First-principles data

| formula | symmetry | functional | interband contribution to ε2 at 0.5 eV | interband contribution to ε2 at 0.75 eV | interband contribution to ε2 at 1 eV | interband contribution to ε2 at 1.25 eV | interband contribution to ε2 at 1.5 eV | interband contribution to ε2 at 2 eV |
|---|---|---|---|---|---|---|---|---|
| CuNi2CoN | P4/mmm, No. 123 | r2SCAN | 57 | 46 | 34 | 24 | 18 | 12 |